DFT results

Compound	Symmetry	System	Method	Volume per atom [A^3/atom]
rhombohedral Bi$_2$S$_2$Se	R$\bar{3}$m	uniaxial [1$\bar{1}$00] strain of +0.8%	r²SCAN+D3(BJ)	27.2